Computed values

| compound | symmetry | method | theoretical smallest direct band-gap energy Eg,dir [eV] |
|---|---|---|---|
| Sr3Sn2O7 | Cmcm | HSE06 | 4.21 |